wurtzite AlN, molybdenum on the aluminum site (MoAl), charge +2, spin 1/2, about Cs symmetry, nucleus: Al with 4 N at 1.86 to 1.96 Å, 3.08 Å from the atom with the most spin, mean of 2 alike by HSE06 (remark: the isotropic part lacks core polarization) => aluminum-27 A-tensor principal value closest to zero 20.9 MHz, ²⁷Al principal hyperfine constant A$_{ii}$ (middle in magnitude) 21.4 MHz, aluminum-27 A-tensor principal value with the largest magnitude 26.5 MHz